Computed values

wurtzite-derived MoZn3N4 was studied in WC, where its formation energy from the elements equals -0.45 eV per atom.
Within DFT-PBE, InKOS (Pmm2) is found to have a formation energy from the elements of -1.11 eV per atom.
Al6GaYN8 (C2/m) was studied in DFT-PBEsol, where its formation energy from the elements equals -1.15 eV per atom.
TiPd2PtSi4 (Pm) was studied in SevenNet-l3i5 (machine-learned potential) (remark: doubtful: it relaxed to a cell whose proportions differ from the given one's by over 8%), where its formation energy from the elements equals -0.56 eV per atom.
Within DFT-PBE, MnFe4Si3 (Amm2) is found to have a formation energy from the elements of -0.38 eV per atom.
Within PET-OMat-S (machine-learned potential), Pb3CdSeTe3 (P4/mmm) is found to have a formation energy from the elements of -0.37 eV per atom.
Within DFT-PBEsol, Heusler Rh2MnGe is found to have a formation energy from the elements of -0.39 eV per atom.
LaCaNa3Se4 (P-43m) was studied in rSCAN (remark: doubtful: it includes the strain energy of another functional's geometry), where its formation energy from the elements equals -1.54 eV per atom.
NbBiTe4 (Imma) was studied in DFT-PBEsol, where its formation energy from the elements equals -0.20 eV per atom.
MnPSe3 (C2) was studied in rev-vdW-DF2, where its formation energy from the elements equals -0.21 eV per atom.
TiGeSe4 (P2/m) was studied in DFT-PBE (remark: doubtful: it includes the strain energy of another functional's geometry), where its formation energy from the elements equals -0.59 eV per atom.
Within DFT-PBEsol, NiPtCoCu (Pmmm) is found to have a formation energy from the elements of 0.01 eV per atom.
SnInAg9Au (P4mm) was studied in PET-OMAD-S (machine-learned potential), where its formation energy from the elements equals -0.04 eV per atom.
InTlTe5 (I-4) (I-4-type order, 33% pairs of dissimilar atoms) was studied in MACE-MPA-0 (machine-learned potential), where its formation energy from the elements equals -0.16 eV per atom.
Zn2Hg2PbS5 (Imm2) was studied in DFT-PBEsol, where its formation energy from the elements equals -0.50 eV per atom.
Within PBE+D3, Zn6S4TeSe (R3) is found to have a formation energy from the elements of -0.71 eV per atom.
SnBa2O4 (I4/mmm) was studied in DFT-PBE, where its formation energy from the elements equals -2.33 eV per atom.
SnHfP2Cl2 (Pm) was studied in PBE+D3(BJ), where its formation energy from the elements equals -0.76 eV per atom.
Within MACE-MPA-0 (machine-learned potential), Co4Mn4CN (P4/mmm) is found to have a formation energy from the elements of 0.01 eV per atom.
Sn2CuCoTi2 (P3m1) was studied in PET-OMat-S (machine-learned potential), where its formation energy from the elements equals -0.28 eV per atom.
Within DFT-PBE, ZnCdCuO3 (Imm2) is found to have a formation energy from the elements of -0.91 eV per atom.
Cd2SeTe (P3m1) was studied in DFT (LDA), where its formation energy from the elements equals -0.43 eV per atom.
Within DFT (LDA), Co3PtSi4 (R3) (remark: doubtful: it includes the strain energy of another functional's geometry) is found to have a formation energy from the elements of -0.62 eV per atom.
Within DFT-PBE, Co2InSb (P-6m2) is found to have a formation energy from the elements of 0.06 eV per atom.
Within LAK, NbHfO4 (I41/a) (remark: doubtful: it includes the strain energy of another functional's geometry) is found to have a formation energy from the elements of -3.25 eV per atom.
ZrTiN2 (P-6m2) was studied in r2SCAN+rVV10 (remark: doubtful: it includes the strain energy of another functional's geometry), where its formation energy from the elements equals -1.91 eV per atom.
FeCrMgO4 (C2/c) was studied in PBE+U, where its formation energy from the elements equals -2.37 eV per atom.
Within PET-OMat-S (machine-learned potential), Ge2SbGaS5 (P3m1) (remark: doubtful: it includes the strain energy of another functional's geometry) is found to have a formation energy from the elements of -0.28 eV per atom.
NbBiK2O6 (Pmm2) was studied in DFT-PBEsol, where its formation energy from the elements equals -1.86 eV per atom.
Sc2SeTe2 (R-3m) was studied in PBE+D3(BJ), where its formation energy from the elements equals -1.35 eV per atom.
NiCuRu (P3m1) was studied in PET-OMat-S (machine-learned potential), where its formation energy from the elements equals 0.17 eV per atom.
Sn2PdAgNi4 (R3m) was studied in DFT-PBEsol, where its formation energy from the elements equals -0.09 eV per atom.